Task: estimate the r²SCAN on r²SCAN+rVV10 geometries result for one Kr atom in densified a-SiO2 (at one cell's bottleneck, in a ring of 8 Si and 8 O atoms, centred 1.69 Å from the nearest atom of the undisturbed glass, closest contact Kr to O 2.60 Å) (remark: not checked against measurements; the glass is a bond-switching model).
Answer: barrier to permeation (highest point of the easiest path through the glass, relative to the free gas) 3.11 eV and barrier to diffusion (highest point of the easiest path through the glass, relative to the lowest site) 2.86 eV

Q: What does r²SCAN+rVV10 give for one Kr atom in organosilica glass (SiCOH) with Si:CH3 = 3:2 (model composition Si27C18O45H54) (at one cell's bottleneck, centred 2.53 Å from the nearest atom of the undisturbed glass, closest contact Kr to H 2.77 Å) (remark: not checked against measurements; the glass is a bond-switching model)?
A: The barrier to permeation (highest point of the easiest path through the glass, relative to the free gas) is 0.20 eV, the barrier to diffusion (highest point of the easiest path through the glass, relative to the lowest site) is 0.47 eV and the zero-point correction to the barrier to permeation is 0.01 eV.